{"compound": "indium zinc oxide (amorphous, 5 In per 1 Zn)", "system": "O atom (bonded to 3 In; 1.79 Å from the defect) at interstitial H (charge -1; as a hydroxyl; nearest metals Zn at 2.5 Å, In at 2.6 Å, In at 2.9 Å, In at 2.9 Å and In at 3.0 Å)", "method": "LAK on r2SCAN geometries", "remark": "such values missed their lab check; a learned potential made the glass; it may ionize in a larger cell; metals trap two of the electrons, and in HSE06 such forms are almost never as stable as charge +1", "quadrupole coupling C_Q of ¹⁷O [MHz]": 3.54}
{"compound": "pristine Cu(111)", "system": "C atom (bonded to 3 H and Si; one of 3 alike) of intact adsorbed SiMe3(NH2), coverage 1.14 per nm²", "method": "r2SCAN on r2SCAN+rVV10 geometries", "Bader charge of C (ground state) [e]": -0.73, "range of the initial-state C 1s shifts over the like atoms (highest less lowest) [eV]": 0.12}
{"compound": "ScF3(100) at its sixfold site", "system": "reaction Sc* + 3 F* + 2 PMe3(g) → Sc vacancy + ScF3(PMe3)2(g) at a top Sc atom (originally bonded to 6 F), 1.62 nm² cell", "method": "rev-vdW-DF2//r2SCAN+rVV10", "remark": "not checked against measurements; includes a rearrangement of the surface; the vacancy's form may be peculiar to r2SCAN+rVV10", "overall reaction energy per atom removed [eV]": 2.32}
{"compound": "Si(100)-(2×1) surface with all dimers doubly occupied by Br (one per dimer atom)", "system": "one impact of a neutral 5 eV F atom, incident along the normal, aimed at a point 0.1 Å from the highest Si atom, on a line that passes 0.77 Å from Br 2.1 Å above the top and 0.10 Å from Si at the top, slab at 0 K, at the moment of the greatest force on the projectile", "method": "r2SCAN molecular dynamics", "remark": "one trajectory, not a mean", "force on the projectile [eV/Å]": 17.9, "distance from the projectile to the nearest Br atom [Å]": 1.49, "depth of the projectile (below the host's highest atom, negative above it) [Å]": -3.28, "kinetic energy of the projectile [eV]": 1.86}
{"compound": "a Si vacancy with added H near the interface of SiO2 on 4H-SiC(11-20)", "system": "2.3 Å into the 4H-SiC from interface 1", "method": "HISS", "remark": "one site in one model; the same calculation in HSE06 missed its lab check", "transition level above valence band of 4H-SiC (-1/-2) [eV]": 2.86, "transition level above valence band of 4H-SiC (-2/-3) [eV]": 3.56}
{"compound": "hydroxylated m-ZrO2(001) at a bridging OH coverage of 7.5 nm⁻²", "system": "Cl atom (in Cl2HHfO; bonded to Hf; accepting an H bond from O; one of 2 alike) of the adsorbed product of the step O-HfCl3* + H2O → O-HfCl2(OH)* + HCl (earlier: HfCl4 binds at O-H and loses Cl as HCl), coverage 0.93 per nm²", "method": "PBEsol ΔSCF on r2SCAN+rVV10 geometries", "remark": "not checked against measurements; the product may have lower forms", "core-level Cl 2p3/2 binding-energy shift (relative to Cl bonded to Hf in gaseous HfCl4) [eV]": -2.87}
{"compound": "indium gallium zinc oxide", "space_group": "R3m", "system": "La atom occupying a Ga lattice site", "method": "HSE", "remark": "less sure for a partly filled d or f shell; a charge may not be stable; the carriers may be the host's own; the host's gap may be too narrow", "transition level above valence band (+2/+1) [eV]": 0.17, "transition level below conduction band (+2/+1) [eV]": 2.89}
{"compound": "Si0.5Ge0.5(100), with OH on each dimer's Si and H on its Ge, on alternate sides of the row", "system": "reacted SF6 (split into F4S (with no bond to the surface) and 2 × F (on Si)), coverage 0.82 per nm²", "method": "r2SCAN on r2SCAN+rVV10 geometries", "remark": "one random arrangement of the alloy; other products may be lower", "shift of the vacuum level by the adsorbate (relative to the adsorbate-free surface) [eV]": 0.54}